Simulation summary

1. initially bare Si(100), with buckled dimers (p(2×2)), after adding 10.2 Cl per nm², one impact of a neutral 25 eV Ar atom, incident along the normal, on a line that passes 1.55 Å from Cl 0.7 Å below the top and 1.81 Å from Cl 1.9 Å below the top, slab at 0 K: r2SCAN molecular dynamics (remark: not checked against measurements; one trajectory, not a mean) kinetic energy of the scattered Ar 2.09 eV, retained energy fraction of reflected Ar 8.4 %, Ar reflection angle (from the surface normal) 15 °, angular deflection of the scattered argon from its initial direction 165 °
2. amorphous indium gallium zinc oxide with an atomic ratio of In:Ga:Zn = 1:2:1, Ga atom (bonded to 5 O at 1.83 to 2.14 Å), defect-free, melt-quenched sample 3: HSE06 on r2SCAN geometries (remark: such values missed their lab check; a learned potential made the glass) nuclear quadrupole coupling constant C_Q of ⁷¹Ga -26.3 MHz
3. solid Ga(C6H15Sb)(tBu)3 (C6H15Sb has SMILES C[CH2][Sb]([CH2]C)[CH2]C), P21/c phase, molecular solid, 4 formula units in each primitive cell: PBE0-D4//rev-vdW-DF2 (remark: the same calculation in rev-vdW-DF2 missed its lab check on differences between like compounds) electronic sublimation energy (no vibrational corrections) 108.2 kJ mol⁻¹, ΔH_sub(298 K) estimated as ΔE_static − 2RT 103.2 kJ mol⁻¹, D4 dispersion correction to the static sublimation energy 121.2 kJ mol⁻¹
4. clean W(110), reaction [CH3S]* + HfCp(NMe2)3 → NMe2* + [CH3S]Hf(C5H5)(NMe2)2 (HfCp(NMe2)3 = (cyclopentadienyl)tris(dimethylamido)hafnium) at a full inhibitor layer of methanethiol (bound by MeSH → CH3S* + ½ H2; 8.1 per nm²), less one molecule per cell,, surface cell area 1.48 nm², p = 10 Pa: transition-state theory on r2SCAN+rVV10 (remark: not checked against measurements; from a constrained structure, not a true saddle; the reference layer relaxed to a lower form; with estimated vibrations) log10(ν / s⁻¹) of the reaction out of the adsorbed state at 250 °C 8.2, base-10 logarithm of the unimolecular rate constant from the adsorbed state in s⁻¹ at 250 °C -40.7
5. SiCl3OC(CH3)(CHC(CH3)(O)) adsorbed on the silicon-terminated (011) surface of IrSi (indexed with b < a < c): optB88-vdW//rev-vdW-DF2 (remark: the same calculation in rev-vdW-DF2 missed its lab check; a lower, chelated state may have been missed) chemisorption or physisorption energy (negative if bound) -2.33 eV, formation energy against CH4(g), H2O(g), SiH4(g), HCl(g) and H2(g) -0.05 eV
6. removal of one neutral fluorine atom from NbF2⁺ in vacuum to leave NbF⁺: ωB97M-V//ωB97X-D3(BJ) (remark: not checked against measurements) reaction energy for dissociation at 0 K 5.86 eV
7. W at the Σ11 (113)[1-10] symmetric tilt grain boundary in fcc Ir, substituting for Ir, 8.16 solute atoms per nm²: DFT (r2SCAN) shortest W–Ir interatomic distance 2.64 Å, minimum W-W distance 2.72 Å, Bader charge on the tungsten solute 1.11 e, change in grain boundary normal expansion with respect to the clean boundary 0.06 Å
8. aqueous cleavage of the Si-N bond of SiF3-NHSiH3 (a cluster model of silicon nitride) by acetic acid, extra explicit waters: 3, etchant: 1 M, mechanism: associative: ωB97M-V/C-PCM//B3LYP-D4 (remark: this method missed its lab check; the change with temperature is unreliable; ωB97M-V's Si-N barriers are far below those from measured etch rates) log10 of the per-bond transition state theory rate in s⁻¹ at 80 °C in 1 M etchant 5.2
9. monolayer HfS2 supported by a polar CuInP2S6 monolayer, HfS2 on the polar layer's Cu-bearing face, √3×√3 on 1×1 cells twisted by 30°, polar layer strained to fit with its dipole pointing at the interface: r2SCAN+rVV10 (remark: not checked against measurements) valence band maximum relative to the vacuum above (at K in the supercell's folded zone) -6.149 eV, proportion of the valence-band-edge state localised in layer 1 from the bottom 100 %, proportion of the valence-band-edge state localised in layer 2 from the bottom 0.00 %, conduction band minimum relative to the vacuum above (at M in the supercell's folded zone) -5.122 eV, CBM weight on layer 1 from the bottom 2 %, CBM weight on layer 2 from the bottom 98 %
10. β-silicon nitride, iridium-for-silicon substitution, spin state with total moment 1 μB for defect charge 0 and 2 μB for defect charge -1: HISS (remark: the spin is unsure; such values missed their lab check) vertical photoluminescence energy for electron capture at charge 0 2.73 eV, vertical photoionization energy for electron emission from charge state -1 4.34 eV, vertical luminescence energy for valence-band hole capture, initial defect charge -1 2.29 eV, Franck-Condon photoionization energy for hole release from charge 0 3.90 eV
11. OF⁺ formation from gas-phase HOF (e⁻ + HOF → OF⁺ + H + 2e⁻): ωB97M-V//ωB97X-D3(BJ) (remark: not checked against measurements) thermodynamic threshold energy at 0 K 16.82 eV
12. reaction MoCpN* → MoN* + (Cp)* on Mo/N-terminated β-Mo2N(001): r2SCAN+rVV10//rev-vdW-DF2 (remark: the same calculation in rev-vdW-DF2 missed its lab check; DFT didn't follow the whole path) forward activation barrier from the adsorbed reactant 1.01 eV
13. tBuNH2 adsorbed on bare NiSi(010), in the setting Pnma, whose b is the shortest axis, associative (non-dissociative) adsorption at 0.89 nm⁻²: rev-vdW-DF2 (remark: the thin slab distorts; the surface is metastable, as it has a lower form) shortest bond from adsorbate N to surface Si 1.96 Å
14. elementary step cyclo[CH(SiCl2)CHCHCHCH]_ads → Cp_ads + SiCl2_ads at the silicon-terminated NiSi2(111) surface: harmonic transition-state theory on r2SCAN+rVV10//rev-vdW-DF2 (remark: the same calculation in rev-vdW-DF2 missed its lab check on barriers; a much lower path may exist) log10(k_f/s⁻¹) at 200 °C -3.9, log10(k_f/s⁻¹) at 300 °C -0.7, log10(k_f/s⁻¹) at 400 °C 1.5, log10 of the reverse rate coefficient in s⁻¹ per surface site at 300 °C, for unit coverages of the reacting species 4.8
15. interstitial O at the coincidence interface of tetragonal MoSi2(110) with bcc Ta(110), one solute per 1.06 nm² of interface, lattice-matched at 3:7 surface cells with a 24.7° twist, mismatch strain of 1.4% and -3.1% taken up by Ta: RPBE (remark: the same calculation in r2SCAN missed its lab check; an idealized interface, with no sites tried inside the Ta; the conductor would break within itself first) change in Griffith work of interfacial separation per solute atom (Rice-Wang, negative if embrittling), solute on the MoSi2 fracture surface 0.03 eV
16. InH(AsH3) + H channel of gas-phase InH2(AsH3) dissociation: r2SCAN-D4//ωB97X-D3(BJ) (remark: not checked against measurements) bond dissociation energy at 0 K 1.66 eV
17. pentatitanium trisilicide (No. 193), Au impurity, rich limits from the elemental reference phases or the onset of spontaneous vacancy formation, neglecting secondary compound phases: optB86b-vdW on r2SCAN geometries (remark: not checked against measurements) Ti-rich equilibrium activation enthalpy of interstitial diffusion, with its most stable site as the zero of energy 2.21 eV, Si-rich equilibrium activation enthalpy of interstitial diffusion, with its most stable site as the zero of energy 1.69 eV
18. Ca2MgPt2 (No. 71), structure optimized with r2SCAN, axes chosen so that c > b > a: r2SCAN + Boltzmann transport with a constant mean free path (remark: this method missed its lab check; a component's sign depends on the scattering that is assumed; the bands' parts of the mean Hall coefficient nearly cancel, so unequal scattering could change even its sign) ordinary Hall effect (OHE) coefficient in a weak a-axis magnetic field at 295 K (negative for electrons) 0.187 ×10⁻¹⁰ m³/C, weak-field ordinary Hall coefficient at 295 K with the magnetic field along the b axis -1.32 ×10⁻¹⁰ m³/C, initial slope dρ_H/dB of the ordinary Hall resistivity at 295 K for B ∥ c (negative if electron-like) -0.535 ×10⁻¹⁰ m³/C, ordinary R_H at 295 K (low-field limit, directional average, negative if electron-like) -0.556 ×10⁻¹⁰ m³/C
19. an isolated pair of neutral Mg and Sb atoms, lowest electronic state found, the interaction energy over the bare nuclei's repulsion: scalar-relativistic r2SCAN (remark: not checked against measurements) screening function at an interatomic distance of 2 Å 0.000454, screening function at an interatomic distance of 2.2 Å 9.85e-05, screening function at an interatomic distance of 2.4 Å -7.23e-05, screening function at an interatomic distance of 2.6 Å -0.000182
20. clean Mo(110), N atom (bonded to 2 C and Hf, and to Mo of the surface; one of 3 alike) of intact adsorbed Hf(NMe2)4, surface concentration Γ = 0.89 nm⁻²: PBEsol ΔSCF on r2SCAN+rVV10 geometries (remark: its lab check passed, but had no case like this) BE(N 1s) relative to the Fermi edge with single-line experimental calibration 398.86 eV
21. gallium nitride, fluorine interstitial, minimum-energy geometry along the jump path: hybrid DFT (HSE06) (remark: a rival form or path lies close; not checked against measurements) algebraically smallest eigenvalue of P_ij, the elastic dipole tensor, in the -1 charge state with E_F at the valence-band edge (positive if the crystal expands) 9.4 eV, intermediate principal component of the defect elastic dipole in charge state -1, Fermi energy at the valence-band maximum, positive for a defect that expands the host 9.4 eV, largest principal value of the elastic dipole tensor in charge state -1 with the Fermi level at the VBM (positive for lattice expansion) 12.0 eV
22. the reaction CH3CH2OH* + O* → CH3CH2O* + OH* on Ru(0001): r2SCAN+rVV10//rev-vdW-DF2 (remark: the same calculation in rev-vdW-DF2 missed its lab check) activation energy E_a (reference: reactants adsorbed separately) 0.52 eV
23. amorphous HfO2 with 6.7 OH per nm², butyltrihydroxysilane adsorbed, 1.19 nm² cell: r2SCAN+rVV10 (remark: one patch of a glass that a learned potential made) closest approach of the molecule's O to any surface Hf atom 2.37 Å, closest approach of the molecule's H to any surface O atom 1.63 Å, closest approach of the molecule's O to any surface H atom 2.23 Å, adsorption-induced elongation of the molecule's longest-stretched O-H bond 4 %, adsorbate net charge from Bader analysis -0.03 e
24. koutekite (Cu5As2), r2SCAN-optimized geometry with lattice parameters c < a < b: r2SCAN + spin-orbit coupling + Boltzmann transport with a constant mean free path (remark: the same calculation in r2SCAN missed its lab check) ordinary Hall effect (OHE) coefficient in a weak a-axis magnetic field at 295 K (negative for electrons) 1.16 ×10⁻¹⁰ m³/C, weak-field ordinary Hall coefficient at 295 K with the magnetic field along the b axis 0.904 ×10⁻¹⁰ m³/C, initial slope dρ_H/dB of the ordinary Hall resistivity at 295 K for B ∥ c (negative if electron-like) 1.32 ×10⁻¹⁰ m³/C, ordinary R_H at 295 K (low-field limit, directional average, negative if electron-like) 1.13 ×10⁻¹⁰ m³/C